First-principles data

## (310)-oriented monoclinic Cs₂Cd₃S₆ surface (C2/c)
r²SCAN+rVV10 results
surface energy per unit area: 0.36 J m-2

## (105)-oriented tetragonal Hf₃SiO₈ surface (I-42m)
r²SCAN results
surface energy per unit area: 1.66 J m-2

## KHgAs (P63/mmc), (11-23) surface
r²SCAN+rVV10 results
surface energy per unit area: 0.49 J m-2

## (100)-oriented tetragonal Ti₈MnPd₃In₄ surface (P4/mmm)
r²SCAN results
surface energy per unit area: 1.61 J m-2

## (001)-oriented monoclinic Pr₅As₂O₁₀Cl surface (C2/m), another cut
r²SCAN+rVV10 results
remark: may be polar
surface energy per unit area: 0.76 J m-2

## Mo2NiB2 (P4/mbm), (211) surface, no spin
r²SCAN results
surface energy per unit area: 3.07 J m-2

## (100)-oriented tetragonal YCoC surface (P4₂/mmc)
r²SCAN results
surface energy per unit area: 2.05 J m-2

## (101)-oriented orthorhombic MnFe₂B₂ surface (Cmmm)
r²SCAN results
surface energy per unit area: 2.48 J m-2

## (10-13)-oriented hexagonal Ti₃V₂N₅ surface (P6₃/mmc)
GGA-PBEsol results
surface energy per unit area: 2.18 J m-2

## (100)-oriented orthorhombic Cu₂SiS₃ surface (Cmc2₁)
r²SCAN results
surface energy per unit area: 0.26 J m-2

## (111)-oriented cubic Co₃MoN₄ surface (P-43m), no spin
GGA-PBEsol results
surface energy per unit area: 1.13 J m-2

## (100)-oriented orthorhombic V₂NiCuSi₂ surface (Pmn2₁)
r²SCAN results
surface energy per unit area: 2.40 J m-2

## (110)-oriented orthorhombic ZnPt₃O₄ surface (Cmmm)
r²SCAN results
surface energy per unit area: 1.51 J m-2

## (010)-oriented orthorhombic Ti₄MnGaAl₂ surface (Pmmm)
r²SCAN results
surface energy per unit area: 1.96 J m-2

## (010)-oriented orthorhombic Cd₂InSbTe₂ surface (Imm2)
r²SCAN results
surface energy per unit area: 0.24 J m-2

## (411)-oriented cubic K₃BaNb₄O₁₂ surface (Im-3m)
r²SCAN results
surface energy per unit area: 1.00 J m-2

## (100)-oriented monoclinic CaZn₃Fe₈O₁₆ surface (C2)
r²SCAN+U results
surface energy per unit area: 0.94 J m-2

## (010)-oriented orthorhombic La₄SbO₄I surface (Cmmm)
r²SCAN+D4 results
surface energy per unit area: 0.89 J m-2

## (30-31)-oriented hexagonal TaNb₃Be₄B₄ surface (P-6m2)
r²SCAN results
surface energy per unit area: 3.74 J m-2

## CsNa2SbSe4 (I-42m), (100) surface
r²SCAN+rVV10 results
surface energy per unit area: 0.33 J m-2

## (100)-oriented tetragonal MnRhAl surface (P4/mmm)
r²SCAN results
surface energy per unit area: 1.89 J m-2

## (111)-oriented tetragonal CaMn₂Ge₂H surface (P4/mmm)
r²SCAN results
surface energy per unit area: 1.07 J m-2

## (11-20)-oriented hexagonal Fe₃Bi surface (P6₃/mmc)
r²SCAN results
surface energy per unit area: 0.85 J m-2

## (100)-oriented monoclinic GeMoO₄ surface (P2/c)
r²SCAN results
surface energy per unit area: 0.89 J m-2